compound	space group	functional	static relative permittivity
Na3LiWO5	P-1, #2	r²SCAN	10.6
Sc2SeS2	Immm, #71	r²SCAN	18.5
BiScS3	R3c, #161	r²SCAN	39.5
Ca5V3O13	P6_3/m, #176	r2SCAN and HSE06	10.1
SrMgO2	Pnma, #62	r²SCAN	11.6
CsBa2SnS4Cl	I4/mcm, #140	r2SCAN and r2SCAN+rVV10	9.9
β-silver aluminate	-	r²SCAN	8.8
Zn3MnO4	Pmn2_1, #31	r2SCAN+U and HSE06	8.6